According to r2SCAN on HSE06 geometries, a defect pair of zirconium replacing hafnium and an oxygen interstitial in monoclinic hafnium oxide (charge -1, spin 1/2, about C1 symmetry, nucleus: O with 3 Hf at 2.05 to 2.10 Å, 4.44 Å from the atom with the most spin) (remark: this charge is never the stable one; in a test radical the isotropic part was over 25% off the all-electron value) has a ¹⁷O hyperfine coupling (A_xx + A_yy + A_zz)/3 of -6.55 MHz and a ¹⁷O anisotropic hfi parameter (A∥ − a)/2 of -3.77 MHz.